DFT results

HSE gives polar orthorhombic (Pca21) HfO2 with Al on 12.5% of the cation sites, Si on 6.25% of the cation sites and compensating vacancies on 3.12% of the O sites (stress-free, one quasi-random Hf26Al4Si2O62 cell) (remark: not checked against measurements; the polar phase is strongly distorted) a calculated band gap (counting any defect levels) of 5.56 eV.
LDA predicts that an α-In2Se3-type monolayer of Ga2Se3 (at -2% biaxial strain, relaxed from a polar start, fourfold metal below and sixfold above) (remark: not checked against measurements) has a calculated band gap of 0.94 eV.
r2SCAN+rVV10 predicts that vacancy-compensated Sb-doped HfO₂ in the antipolar Pbca structure, 18.8% Sb on cation sites, 4.69% V_O on O sites (cell and ions relaxed to zero stress, single Hf₂₆Sb₆O₆₁ SQS cell) (remark: not checked against measurements; a more distorted form of the stress-free antipolar phase is lower) has a calculated band gap (counting any defect levels) of 2.32 eV.
PBEsol on r2SCAN+rVV10 geometries gives the wurtzite phase of bulk Al₀.₆₇Sc₀.₃₃N (ordered alloy with zigzag chains of the rarer cation, at +1% biaxial strain in its (0001) plane) (remark: not checked against measurements) a calculated band gap of 2.53 eV.